Simulation summary

monoclinic Zr4GeSi7 [C2, No. 5], on the lattice of Ti4GeSi7; PBEsol; mean distance to the nearest neighbour: 2.516 Å; mean distance from the Zr site to its 10 nearest neighbours: 2.677 Å
cubic potassium selenide (K2Se) [Fm-3m, No. 225], on the lattice of Rb2Se; r2SCAN; mean distance to the nearest neighbour: 3.487 Å; mean distance from the K site to its 4 nearest neighbours: 3.487 Å
InAl5N3As3 [P3m1], on the lattice of InAl5N3P3; PBE; mean distance to the nearest neighbour: 2.081 Å; mean distance from the As site to its 4 nearest neighbours: 2.386 Å
tetragonal Co-Pd-Pt-Cu compound Co2PdPtCu4 [P4mm, No. 99], on the lattice of Co2NiPtCu4; PBE; mean distance to the nearest neighbour: 2.525 Å; mean distance from the Pd site to its 12 nearest neighbours: 2.620 Å
monoclinic zirconium tungsten oxide (ZrWO5) [Pm, No. 6], -4.5% biaxial strain in the (100) plane, other dimensions held; PBEsol; mean distance to the nearest neighbour: 1.862 Å; shortest distance from O to its first shell of neighbours: 1.764 Å; longest distance from O to its first shell of neighbours: 2.145 Å
cubic vanadium aluminum sulfide (V4AlS8) [F-43m, No. 216], +2.25% shear strain between [001] and [110]; PBE; mean distance to the nearest neighbour: 2.291 Å; shortest distance from S to its first shell of neighbours: 2.268 Å; longest distance from S to its first shell of neighbours: 2.553 Å
hexagonal zirconium nitride (ZrN) [P63/mmc, No. 194], on the lattice of TaN; r2SCAN; mean distance to the nearest neighbour: 2.235 Å; mean distance from the Zr site to its 6 nearest neighbours: 2.235 Å
tetragonal Rb-Mg-Bi compound RbMgBi [P4/nmm, No. 129], on the lattice of KMgBi; r2SCAN; mean distance to the nearest neighbour: 3.212 Å; mean distance from the Rb site to its 9 nearest neighbours: 3.778 Å
trigonal Al2AsP [P3m1, No. 156], on the lattice of Ga2AsP; PBEsol; mean distance to the nearest neighbour: 2.388 Å; mean distance from the Al site to its 4 nearest neighbours: 2.403 Å
orthorhombic Au2Cs2Br3Cl3 [Fmm2, No. 42], -3.6% biaxial strain in the (100) plane; PBE (remark: doubtful); mean distance to the nearest neighbour: 2.729 Å; shortest distance from Au to its first shell of neighbours: 2.365 Å; longest distance from Au to its first shell of neighbours: 2.577 Å; strain normal to the (100) plane: 2.628 %
tetragonal cadmium fluoride (CdF2) [P42/mnm, No. 136], on the lattice of HgF2; PBE+D3(BJ) (remark: doubtful); mean distance to the nearest neighbour: 2.180 Å; mean distance from the Cd site to its 2 nearest neighbours: 2.180 Å
orthorhombic zirconium tungsten nitride (ZrWN2) [Pmm2, No. 25], on the lattice of VWN2; LDA; mean distance to the nearest neighbour: 2.074 Å; mean distance from the Zr site to its 6 nearest neighbours: 2.136 Å
Au; PBE (remark: doubtful); mean distance to the nearest neighbour: 2.951 Å
MnP-type NiSi [Pnma, No. 62], +4.5% shear strain between [010] and [100]; PBEsol; mean distance to the nearest neighbour: 2.264 Å; shortest distance from Si to its first shell of neighbours: 2.264 Å; longest distance from Si to its first shell of neighbours: 2.701 Å
tetragonal Al-Ni compound AlNi [P4/mmm, No. 123], on the lattice of AlCu; PBEsol; mean distance to the nearest neighbour: 2.573 Å; mean distance from the Ni site to its 14 nearest neighbours: 2.741 Å
trigonal Ga3SbB2N6 [P3m1, No. 156], on the lattice of Ga3AlB2N6; rev-vdW-DF2; mean distance to the nearest neighbour: 1.861 Å; mean distance from the Sb site to its 4 nearest neighbours: 2.294 Å
rhombohedral Co-Al compound CoAl [R-3m, No. 166], +2% biaxial strain in the (0001) plane, other dimensions held; PBEsol; mean distance to the nearest neighbour: 2.484 Å; shortest distance from Al to its first shell of neighbours: 2.484 Å; longest distance from Al to its first shell of neighbours: 2.736 Å
tetragonal potassium sodium selenide (KNaSe) [P4/nmm, No. 129], on the lattice of NaAgSe; PBEsol; mean distance to the nearest neighbour: 2.771 Å; mean distance from the K site to its 4 nearest neighbours: 2.951 Å
yttrium niobium selenide (YNbSe6), atomically thin sheet; PBEsol; mean distance to the nearest neighbour: 2.594 Å; height between the outermost atoms: 6.787 Å; lattice constant a: 3.575 Å; lattice constant b: 5.264 Å; mean distance from the Y site to its 8 nearest neighbours: 2.872 Å
monoclinic CdSiO3 [C2/m, No. 12], on the lattice of HgSiO3; PBE+D3(BJ); mean distance to the nearest neighbour: 1.767 Å; mean distance from the Cd site to its 5 nearest neighbours: 2.303 Å
cubic cobalt aluminum carbide (Co3AlC) [Pm-3m, No. 221], on the lattice of Co3SnC; PBE; mean distance to the nearest neighbour: 2.079 Å; mean distance from the Al site to its 12 nearest neighbours: 2.716 Å
rhombohedral mercury cadmium telluride (HgCdTe2) [R3m, No. 160], on the lattice of PbCdTe2; PBE+D3(BJ); mean distance to the nearest neighbour: 2.734 Å; mean distance from the Hg site to its 4 nearest neighbours: 2.888 Å
rhombohedral lutetium gallium nitride (LuGaN2) [R-3m, No. 166], on the lattice of ScGaN2; PBEsol; mean distance to the nearest neighbour: 2.151 Å; mean distance from the Lu site to its 6 nearest neighbours: 2.230 Å
orthorhombic La-Mn-Co compound LaMnCo [Imma, No. 74], +3% biaxial strain in the (001) plane, other dimensions held; PBE; mean distance to the nearest neighbour: 2.742 Å; shortest distance from La to its first shell of neighbours: 2.921 Å; longest distance from La to its first shell of neighbours: 3.421 Å
MoCr2Si6 [C222], +1% biaxial strain in the (010) plane, other dimensions held; PBEsol; mean distance to the nearest neighbour: 2.486 Å; shortest distance from Cr to its first shell of neighbours: 2.466 Å; longest distance from Cr to its first shell of neighbours: 2.613 Å
orthorhombic tin lead oxide (SnPbO2) [Cmc21, No. 36], +4.5% biaxial strain in the (001) plane, other dimensions held; rev-vdW-DF2; mean distance to the nearest neighbour: 2.163 Å; shortest distance from Pb to its first shell of neighbours: 2.276 Å; longest distance from Pb to its first shell of neighbours: 2.609 Å
CoPd [R-3m], +2% uniaxial strain along [0001], other dimensions held; PBEsol; mean distance to the nearest neighbour: 2.637 Å; shortest distance from Pd to its first shell of neighbours: 2.637 Å; longest distance from Pd to its first shell of neighbours: 2.639 Å
Sn2SSe3, atomically thin sheet; r2SCAN (remark: doubtful: the cells may differ in a second way, such as a distortion that only some of them made, so their differences needn't come from the stated change); mean distance to the nearest neighbour: 2.653 Å; height between the outermost atoms: 3.181 Å; lattice constant a: 3.796 Å; lattice constant b: 6.568 Å; mean distance from the Sn site to its 6 nearest neighbours: 2.682 Å
monoclinic Ni4SiGe3 [Cm, No. 8], -2.4% uniaxial strain along [100], other dimensions held; PBEsol; mean distance to the nearest neighbour: 2.362 Å; shortest distance from Si to its first shell of neighbours: 2.313 Å; longest distance from Si to its first shell of neighbours: 2.375 Å
Nb4AlC3 [P63/mmc], +3.6% shear strain between [1-100] and [11-20]; PBE; mean distance to the nearest neighbour: 2.270 Å; shortest distance from C to its first shell of neighbours: 2.148 Å; longest distance from C to its first shell of neighbours: 2.269 Å
TiHfSe3Te, atomically thin sheet, on the lattice of HfZrSe3Te; PBEsol; mean distance to the nearest neighbour: 2.621 Å; height between the outermost atoms: 3.252 Å; mean distance from the Ti site to its 6 nearest neighbours: 2.649 Å
rhombohedral Sn2Si3C5 [R3m, No. 160], +3% biaxial strain in the (10-10) plane, other dimensions held; PBEsol; mean distance to the nearest neighbour: 1.961 Å; shortest distance from Si to its first shell of neighbours: 1.887 Å; longest distance from Si to its first shell of neighbours: 2.033 Å